{"compound": "Li4Ca3Si2N6", "space_group": "C2/m", "method": "r²SCAN", "B_0 [GPa]": 107}
{"compound": "Zn2Si2SbAs3", "space_group": "C2", "method": "r2SCAN+rVV10", "ρ [g cm⁻³]": 4.89, "formation energy ΔE_cp relative to the most competing phases [meV/atom]": 30, "cohesive energy (E_coh) [eV atom⁻¹]": 3.30}
{"compound": "La3BiO6", "space_group": "R-3", "system": "interstitial Fe", "method": "r2SCAN, against HSE06's band edges", "donor CTL below the CB minimum [eV]": 1.58, "acceptor transition level relative to the valence band maximum [eV]": 2.30, "depth of the defect's deepest level from the nearer band edge [eV]": 1.58}
{"compound": "AgCd2AlSe4", "space_group": "I-42m", "method": "HSE06", "calculated energy band gap [eV]": 1.85}